{"formula": "Ca6AuAg", "sg": "I4/mmm", "case": "(100) facet, d_slab = 5.2 Å", "xc": "PBEsol", "surface energy [J/m2]": 0.56}